Calculations on the Sr + Sb system (two neutral atoms in free space) (lowest electronic state found, classical scattering by the repulsive part of the potential, by centre-of-mass energy) with scalar-relativistic LDA (remark: not checked against measurements) yield an elastic momentum-transfer cross section Q$_{m}$ at 100 eV of 5.48 Å², an elastic momentum-transfer cross section Q$_{m}$ at 300 eV of 3.36 Å², an elastic momentum-transfer cross section Q$_{m}$ at 1000 eV of 1.85 Å² and an elastic momentum-transfer cross section Q$_{m}$ at 3000 eV of 0.974 Å².

With scalar-relativistic ωB97M-V, we obtain for an isolated pair of neutral Pd and Ba atoms (lowest electronic state found, classical scattering by the repulsive part of the potential, by centre-of-mass energy) (remark: not checked against measurements) an elastic momentum-transfer cross section Q$_{m}$ at 100 eV of 5.23 Å², an elastic momentum-transfer cross section Q$_{m}$ at 300 eV of 3.50 Å², an elastic momentum-transfer cross section Q$_{m}$ at 1000 eV of 2.03 Å² and an elastic momentum-transfer cross section Q$_{m}$ at 3000 eV of 1.10 Å².

Calculations on an isolated pair of neutral P and Pd atoms (lowest electronic state found, classical scattering by the repulsive part of the potential, by centre-of-mass energy) with scalar-relativistic Hartree-Fock (remark: not checked against measurements) yield an elastic momentum-transfer cross section Q$_{m}$ at 100 eV of 3.63 Å², an elastic momentum-transfer cross section Q$_{m}$ at 300 eV of 2.31 Å², an elastic momentum-transfer cross section Q$_{m}$ at 1000 eV of 1.19 Å² and an elastic momentum-transfer cross section Q$_{m}$ at 3000 eV of 0.576 Å².

With scalar-relativistic ωB97M-V, we obtain for the B + Al system (two neutral atoms in free space) (lowest electronic state found, classical scattering by the repulsive part of the potential, by centre-of-mass energy) (remark: not checked against measurements) an elastic momentum-transfer cross section Q$_{m}$ at 100 eV of 1.69 Å², an elastic momentum-transfer cross section Q$_{m}$ at 300 eV of 0.810 Å², an elastic momentum-transfer cross section Q$_{m}$ at 1000 eV of 0.318 Å² and an elastic momentum-transfer cross section Q$_{m}$ at 3000 eV of 0.105 Å².

Calculations on an isolated pair of neutral Cd and Ta atoms (lowest electronic state found, classical scattering by the repulsive part of the potential, by centre-of-mass energy) with scalar-relativistic r²SCAN (remark: not checked against measurements) yield an elastic momentum-transfer cross section Q$_{m}$ at 100 eV of 5.29 Å², an elastic momentum-transfer cross section Q$_{m}$ at 300 eV of 3.42 Å², an elastic momentum-transfer cross section Q$_{m}$ at 1000 eV of 2.00 Å² and an elastic momentum-transfer cross section Q$_{m}$ at 3000 eV of 1.13 Å².

With scalar-relativistic CCSD(T), we obtain for the Ar + Pt system (two neutral atoms in free space) (lowest electronic state found, classical scattering by the repulsive part of the potential, by centre-of-mass energy) (remark: not checked against measurements) an elastic momentum-transfer cross section Q$_{m}$ at 100 eV of 4.20 Å², an elastic momentum-transfer cross section Q$_{m}$ at 300 eV of 2.66 Å², an elastic momentum-transfer cross section Q$_{m}$ at 1000 eV of 1.47 Å² and an elastic momentum-transfer cross section Q$_{m}$ at 3000 eV of 0.761 Å².

With scalar-relativistic LDA, we obtain for the Pd + La system (two neutral atoms in free space) (lowest electronic state found, classical scattering by the repulsive part of the potential, by centre-of-mass energy) (remark: not checked against measurements) an elastic momentum-transfer cross section Q$_{m}$ at 100 eV of 5.00 Å², an elastic momentum-transfer cross section Q$_{m}$ at 300 eV of 3.40 Å², an elastic momentum-transfer cross section Q$_{m}$ at 1000 eV of 2.00 Å² and an elastic momentum-transfer cross section Q$_{m}$ at 3000 eV of 1.09 Å².

Calculations on the Ar + Au system (two neutral atoms in free space) (lowest electronic state found, classical scattering by the repulsive part of the potential, by centre-of-mass energy) with scalar-relativistic CCSD(T) (remark: not checked against measurements) yield an elastic momentum-transfer cross section Q$_{m}$ at 100 eV of 4.36 Å², an elastic momentum-transfer cross section Q$_{m}$ at 300 eV of 2.72 Å² and an elastic momentum-transfer cross section Q$_{m}$ at 1000 eV of 1.50 Å².

With scalar-relativistic ωB97M-V, we obtain for the Cr + Hg system (two neutral atoms in free space) (lowest electronic state found, classical scattering by the repulsive part of the potential, by centre-of-mass energy) (remark: not checked against measurements) an elastic momentum-transfer cross section Q$_{m}$ at 100 eV of 4.68 Å², an elastic momentum-transfer cross section Q$_{m}$ at 300 eV of 2.87 Å², an elastic momentum-transfer cross section Q$_{m}$ at 1000 eV of 1.61 Å² and an elastic momentum-transfer cross section Q$_{m}$ at 3000 eV of 0.878 Å².

With scalar-relativistic MP2, we obtain for the Sr + Y system (two neutral atoms in free space) (lowest electronic state found, classical scattering by the repulsive part of the potential, by centre-of-mass energy) (remark: not checked against measurements; less sure, as one determinant describes the pair poorly) an elastic momentum-transfer cross section Q$_{m}$ at 100 eV of 5.18 Å², an elastic momentum-transfer cross section Q$_{m}$ at 300 eV of 3.14 Å² and an elastic momentum-transfer cross section Q$_{m}$ at 1000 eV of 1.62 Å².

With scalar-relativistic MP2, we obtain for the Cl + I system (two neutral atoms in free space) (lowest electronic state found, classical scattering by the repulsive part of the potential, by centre-of-mass energy) (remark: not checked against measurements) an elastic momentum-transfer cross section Q$_{m}$ at 100 eV of 4.69 Å², an elastic momentum-transfer cross section Q$_{m}$ at 300 eV of 2.81 Å² and an elastic momentum-transfer cross section Q$_{m}$ at 1000 eV of 1.40 Å².

Calculations on the N + O system (two neutral atoms in free space) (lowest electronic state found, classical scattering by the repulsive part of the potential, by centre-of-mass energy) with scalar-relativistic PBE0 (remark: not checked against measurements) yield an elastic momentum-transfer cross section Q$_{m}$ at 100 eV of 1.14 Å², an elastic momentum-transfer cross section Q$_{m}$ at 300 eV of 0.656 Å², an elastic momentum-transfer cross section Q$_{m}$ at 1000 eV of 0.264 Å² and an elastic momentum-transfer cross section Q$_{m}$ at 3000 eV of 0.0883 Å².

With scalar-relativistic CCSD(T), we obtain for the As + Ir system (two neutral atoms in free space) (lowest electronic state found, classical scattering by the repulsive part of the potential, by centre-of-mass energy) (remark: not checked against measurements) an elastic momentum-transfer cross section Q$_{m}$ at 100 eV of 4.69 Å², an elastic momentum-transfer cross section Q$_{m}$ at 300 eV of 3.09 Å², an elastic momentum-transfer cross section Q$_{m}$ at 1000 eV of 1.75 Å² and an elastic momentum-transfer cross section Q$_{m}$ at 3000 eV of 0.975 Å².

With scalar-relativistic ωB97M-V, we obtain for the Na + Cd system (two neutral atoms in free space) (lowest electronic state found, classical scattering by the repulsive part of the potential, by centre-of-mass energy) (remark: not checked against measurements) an elastic momentum-transfer cross section Q$_{m}$ at 100 eV of 3.60 Å², an elastic momentum-transfer cross section Q$_{m}$ at 300 eV of 2.12 Å², an elastic momentum-transfer cross section Q$_{m}$ at 1000 eV of 1.03 Å² and an elastic momentum-transfer cross section Q$_{m}$ at 3000 eV of 0.489 Å².

With scalar-relativistic r²SCAN, we obtain for the Sr + La system (two neutral atoms in free space) (lowest electronic state found, classical scattering by the repulsive part of the potential, by centre-of-mass energy) (remark: not checked against measurements) an elastic momentum-transfer cross section Q$_{m}$ at 100 eV of 5.83 Å², an elastic momentum-transfer cross section Q$_{m}$ at 300 eV of 3.57 Å², an elastic momentum-transfer cross section Q$_{m}$ at 1000 eV of 1.90 Å² and an elastic momentum-transfer cross section Q$_{m}$ at 3000 eV of 1.01 Å².

With scalar-relativistic MP2, we obtain for the He + Y system (two neutral atoms in free space) (lowest electronic state found, classical scattering by the repulsive part of the potential, by centre-of-mass energy) (remark: not checked against measurements) an elastic momentum-transfer cross section Q$_{m}$ at 100 eV of 1.68 Å², an elastic momentum-transfer cross section Q$_{m}$ at 300 eV of 0.815 Å², an elastic momentum-transfer cross section Q$_{m}$ at 1000 eV of 0.307 Å² and an elastic momentum-transfer cross section Q$_{m}$ at 3000 eV of 0.105 Å².

With scalar-relativistic Hartree-Fock, we obtain for an isolated pair of neutral Zn and Sr atoms (lowest electronic state found, classical scattering by the repulsive part of the potential, by centre-of-mass energy) (remark: not checked against measurements) an elastic momentum-transfer cross section Q$_{m}$ at 100 eV of 4.16 Å², an elastic momentum-transfer cross section Q$_{m}$ at 300 eV of 2.49 Å², an elastic momentum-transfer cross section Q$_{m}$ at 1000 eV of 1.39 Å² and an elastic momentum-transfer cross section Q$_{m}$ at 3000 eV of 0.731 Å².

With scalar-relativistic PBE0, we obtain for the K + Re system (two neutral atoms in free space) (lowest electronic state found, classical scattering by the repulsive part of the potential, by centre-of-mass energy) (remark: not checked against measurements) an elastic momentum-transfer cross section Q$_{m}$ at 100 eV of 4.25 Å², an elastic momentum-transfer cross section Q$_{m}$ at 300 eV of 2.64 Å², an elastic momentum-transfer cross section Q$_{m}$ at 1000 eV of 1.45 Å² and an elastic momentum-transfer cross section Q$_{m}$ at 3000 eV of 0.752 Å².

Calculations on an isolated pair of neutral Br and Ba atoms (lowest electronic state found, classical scattering by the repulsive part of the potential, by centre-of-mass energy) with scalar-relativistic ωB97M-V (remark: not checked against measurements) yield an elastic momentum-transfer cross section Q$_{m}$ at 100 eV of 5.74 Å², an elastic momentum-transfer cross section Q$_{m}$ at 300 eV of 3.46 Å², an elastic momentum-transfer cross section Q$_{m}$ at 1000 eV of 1.84 Å² and an elastic momentum-transfer cross section Q$_{m}$ at 3000 eV of 0.962 Å².

Calculations on an isolated pair of neutral Be and Lu atoms (lowest electronic state found, classical scattering by the repulsive part of the potential, by centre-of-mass energy) with scalar-relativistic MP2 (remark: not checked against measurements; less sure, as one determinant describes the pair poorly) yield an elastic momentum-transfer cross section Q$_{m}$ at 100 eV of 2.36 Å², an elastic momentum-transfer cross section Q$_{m}$ at 300 eV of 1.30 Å², an elastic momentum-transfer cross section Q$_{m}$ at 1000 eV of 0.603 Å² and an elastic momentum-transfer cross section Q$_{m}$ at 3000 eV of 0.266 Å².

With scalar-relativistic PBE0, we obtain for the Be + I system (two neutral atoms in free space) (lowest electronic state found, classical scattering by the repulsive part of the potential, by centre-of-mass energy) (remark: not checked against measurements) an elastic momentum-transfer cross section Q$_{m}$ at 100 eV of 2.71 Å², an elastic momentum-transfer cross section Q$_{m}$ at 300 eV of 1.43 Å² and an elastic momentum-transfer cross section Q$_{m}$ at 1000 eV of 0.626 Å².

Calculations on an isolated pair of neutral B and Zr atoms (lowest electronic state found, classical scattering by the repulsive part of the potential, by centre-of-mass energy) with scalar-relativistic PBE0 (remark: not checked against measurements) yield an elastic momentum-transfer cross section Q$_{m}$ at 100 eV of 2.38 Å², an elastic momentum-transfer cross section Q$_{m}$ at 300 eV of 1.34 Å², an elastic momentum-transfer cross section Q$_{m}$ at 1000 eV of 0.601 Å² and an elastic momentum-transfer cross section Q$_{m}$ at 3000 eV of 0.252 Å².

Calculations on the Ge + Os system (two neutral atoms in free space) (lowest electronic state found, classical scattering by the repulsive part of the potential, by centre-of-mass energy) with scalar-relativistic r²SCAN (remark: not checked against measurements) yield an elastic momentum-transfer cross section Q$_{m}$ at 100 eV of 4.58 Å², an elastic momentum-transfer cross section Q$_{m}$ at 300 eV of 2.97 Å², an elastic momentum-transfer cross section Q$_{m}$ at 1000 eV of 1.69 Å² and an elastic momentum-transfer cross section Q$_{m}$ at 3000 eV of 0.952 Å².

Calculations on the Sc + I system (two neutral atoms in free space) (lowest electronic state found, classical scattering by the repulsive part of the potential, by centre-of-mass energy) with scalar-relativistic CCSD(T) (remark: not checked against measurements; less sure, as one determinant describes the pair poorly) yield an elastic momentum-transfer cross section Q$_{m}$ at 3000 eV of 0.744 Å².